TlHgF2 in C2/m by r2SCAN+rVV10 => wavenumber of the lowest optical phonon at the Γ point 27 cm^-1, ω_max(Γ) with LO–TO splitting 397 cm^-1
rhombohedral RbGeI3 in R3m by r2SCAN+rVV10 => wavenumber of the lowest optical phonon at the Γ point 21 cm^-1, ω_max(Γ) with LO–TO splitting 170 cm^-1, average frequency of the IR-active modes 32 cm^-1